Simulation summary

When Th3Ir2Ge4 in No. 12 is calculated with r2SCAN, the (ρλ)_max (worst transport axis) is 44.0 ×10⁻¹⁶ Ω m². When C6H4Br2O in No. 14 is calculated with r2SCAN+rVV10, the enthalpy of formation is -0.1 eV per atom. When RbKCo2Cl8 in No. 2 is calculated with HSE06, the maximum absolute local magnetic moment on Co (atomic-sphere integration) is 2.93 μB and the maximum absolute local magnetic moment on Cl (atomic-sphere integration) is 0.17 μB. When LiSr4Si4N8F in No. 104 is calculated with r2SCAN, the electron effective mass for density of states calculations is 0.77 m₀, the effective density of states in the conduction band at 300 K is 1.7e+19 cm⁻³, the energy difference between the first and second conduction bands is 0.11 eV, the valence-band hole effective mass is 1.1 m₀, the valence band DOS mass is 3.2 m₀ and the effective density of states in the valence band at 300 K is 1.4e+20 cm⁻³. We ran r2SCAN on CaAu4Ga2Sn in No. 166 and found that its N(EF) including spin-orbit coupling is 0.29 per eV per atom. When K3CuTe2 in R-3c is calculated with r2SCAN+rVV10, the mh* (ab plane) is 6.9 m₀ and the hole effective mass along c is 1.8 m₀. We ran r2SCAN+U on KMnCl3·2H2O in P-1 and found that its K-site Vzz is 0.83 ×10²¹ V/m², its K quadrupolar asymmetry parameter ηQ is 0.79, its absolute value of eQV_zz/h at the potassium nucleus is 1.22 MHz, its max. NQR freq. (K) is 0.668 MHz, its Mn-site Vzz is -1.68 ×10²¹ V/m² and its Mn quadrupolar asymmetry parameter ηQ is 0.34. We ran r2SCAN on Rh4GeSi3 in Pm and found that its interband imaginary permittivity ε″ at 0.5 eV is 25, its interband imaginary permittivity ε″ at 0.75 eV is 10, its interband imaginary permittivity ε″ at 1 eV is 6.7, its interband imaginary permittivity ε″ at 1.25 eV is 6.8, its interband imaginary permittivity ε″ at 1.5 eV is 7.7 and its interband imaginary permittivity ε″ at 2 eV is 13.